DFT results

- TiSi (Pnma, no. 62), solute Mn atoms, rich limits from the elemental reference phases or the onset of spontaneous vacancy formation, neglecting secondary compound phases: PBEsol on r2SCAN geometries (remark: the same calculation in r2SCAN missed its lab check) activation energy for Ti-vacancy-mediated diffusion at equilibrium under Ti-rich conditions, referenced to the most stable site 7.83 eV, activation energy for Ti-vacancy-mediated diffusion at equilibrium under Si-rich conditions, referenced to the most stable site 4.67 eV
- Ti2N (P42/mnm), dissolved Hf, rich limits set by the pure elements or spontaneous vacancies, ignoring other compounds: optB86b-vdW on r2SCAN geometries (remark: the same calculation in r2SCAN missed its lab check) activation energy for Ti-vacancy-mediated diffusion at equilibrium under Ti-rich conditions, referenced to the most stable site 6.08 eV, activation energy for Ti-vacancy-mediated diffusion at equilibrium under N-rich conditions, referenced to the most stable site 3.91 eV